First-principles data

We ran r²SCAN on the Be(Ga) defect in ZB GaAs (charge -1) (remark: such values missed their lab check, which had only other elements; one k-point can split like atoms by about 0.3 eV) and found that its initial-state Ga 2p core-level shift (CLS) in binding energy vs. pristine bulk, mean over 8 atoms 3.9 Å from the defect centre is -0.25 eV and its initial-state Ga 2p core-level shift (CLS) in binding energy vs. pristine bulk, mean over 3 atoms 4.0 Å from the defect centre is -0.25 eV.